DD-r²SCAN predicts that Zn on Si's site in beta-Si3N4 [P63/m] (net spin 2 μB at charge 0 and 1 μB at charge -1) has a mass-weighted displacement ΔQ between the charge states (0/-1) of 1.18 amu^½ Å and a largest displacement of an atom between the charge states (0/-1) of 0.09 Å.
DD-r²SCAN predicts that P on O's site in InGaZnO4 [P2/m] (with its cations ordered, on the O site with 3 In + 1 Zn neighbours at a mean 2.12 Å, net spin 1 μB at charge +4 and 0 μB at charge +3) (remark: it has rearranged away from the named sites; one charge is never the lowest (negative U); an unsure charge correction) has a mass-weighted displacement ΔQ between the charge states (+4/+3) of 7.70 amu^½ Å and a largest displacement of an atom between the charge states (+4/+3) of 0.87 Å.
DFT-r2SCAN predicts that a vanadium substitutional on Si in quartz (SiO2) [P3221] (net spin moment: 1 μB for charge 0, 2 μB for charge -1) has a mass-weighted displacement ΔQ between the charge states (0/-1) of 1.94 amu^½ Å and a largest displacement of an atom between the charge states (0/-1) of 0.14 Å.
DD-r²SCAN predicts that Mo in an interstitial position in monoclinic HfO2 (net spin moment: 1 μB for charge -1, 0 μB for charge -2) has a mass-weighted displacement ΔQ between the charge states (-1/-2) of 6.05 amu^½ Å and a largest displacement of an atom between the charge states (-1/-2) of 0.31 Å.
DD-r²SCAN predicts that a Cr substitutional on Ga in β-Ga2O3 (Ga site, CN = 6 (O), d_avg = 2.00 Å, M = 2 μB (q = +1), 3 μB (q = 0)) has a mass-weighted displacement ΔQ between the charge states (+1/0) of 1.48 amu^½ Å and a largest displacement of an atom between the charge states (+1/0) of 0.11 Å.
DFT-HSE06 gives V_O defect in the interface region of a-ZrO2 on a-SiO2 (2-coordinated site (all Si) in amorphous SiO2, 3.1 Å away from interface 1) (remark: one site in one model; this method missed its lab check; includes rebonding) a mass-weighted displacement ΔQ between the charge states (+2/0) of 18.3 amu^½ Å.
DFT-HSE06 gives V_C near the interface of 4H-SiC with SiO2 on both polar c-plane faces (in 4H-SiC, 5.8 Å from interface 2 on the C face (000-1) facing SiO2, bonded to 4 Si) (remark: one site in one model; this method missed its lab check; includes rebonding) a mass-weighted displacement ΔQ between the charge states (0/-2) of 5.0 amu^½ Å.
HISS predicts that interstitial O in bixbyite In2O3 (net spin moment: 1 μB for charge -1, 0 μB for charge -2) (remark: one charge is never the lowest (negative U)) has a mass-weighted displacement ΔQ between the charge states (-1/-2) of 3.74 amu^½ Å and a largest displacement of an atom between the charge states (-1/-2) of 0.25 Å.
DFT-HSE06 gives an O substitutional on C in 4H-SiC (C k-site, spin moment 1 μB at q = +1, 0 μB at q = 0, not the ground-state structure at q = +1 but a metastable one) a mass-weighted displacement ΔQ between the charge states (+1/0) of 4.06 amu^½ Å and a largest displacement of an atom between the charge states (+1/0) of 0.57 Å.
HISS predicts that the Si vacancy in sinoite (Si2N2O) (spin-polarized, total moment 0 μB at charge state 0 and 1 μB at charge state -1, not the lowest-energy structure but a metastable one at charge state 0) (remark: one charge is never the lowest (negative U)) has a mass-weighted displacement ΔQ between the charge states (0/-1) of 7.72 amu^½ Å and a largest displacement of an atom between the charge states (0/-1) of 0.81 Å.
DD-r²SCAN gives Pt in an interstitial position in wurtzite GaN (net spin moment: 0 μB for charge +2, 1 μB for charge +1) a mass-weighted displacement ΔQ between the charge states (+2/+1) of 7.15 amu^½ Å and a largest displacement of an atom between the charge states (+2/+1) of 0.40 Å.
DD-r²SCAN predicts that the La vacancy in hexagonal La2O3 [P-3m1] (spin-polarized, total moment 0 μB at charge state -1 and 1 μB at charge state -2, not the lowest-energy structure but a metastable one at charge state -2) (remark: one charge is never the lowest (negative U)) has a mass-weighted displacement ΔQ between the charge states (-1/-2) of 4.79 amu^½ Å and a largest displacement of an atom between the charge states (-1/-2) of 0.82 Å.